Computed values

| compound | symmetry | system | theory | result | measured |
|---|---|---|---|---|---|
| TiSi2O6 | C2 | - | PET-OMAD-S (machine-learned potential) | volume per atom 14.9 Å³/atom | - |
| C | Fd-3m | - | HSE03 | theoretical E_gap 5.07 eV | band gap = 5.45 eV (diamond) |
| VMoNi4(100) surface | C2/m | 8.4 Å film | DFT-PBE | electronic density of states near the Fermi level (within about 0.2 eV) 1.000 states/eV per atom | - |
| ScHf3(0001) surface | P6_3/mmc | 7.6 Å film | DFT-PBE | average nearest-neighbour interatomic distance 3.063 Å; height difference between the highest and lowest nuclei in the film 5.061 Å; minimum interatomic distance 3.042 Å | - |
| Ba3SrO2I4 | Cm | - | PBE+D3 | effective mass of electrons 0.33 m0 | - |
| h-gallium(II) telluride | - | nanosheet, 3 layers | PBE+D3(BJ) | valence band maximum below the vacuum level 4.70 eV | GaTe (C2/m): ionisation energy = 4.95 eV |
| Nb2CrMnP2(100) surface | Pmn2_1 | 7.0 Å film | DFT-PBEsol | vacuum work function 4.29 eV | - |
| Sb4As3Br3 | P-1 | - | PBE+D3(BJ) | electronic density of states near the Fermi level (within about 0.4 eV) 0.208 states/eV per atom | - |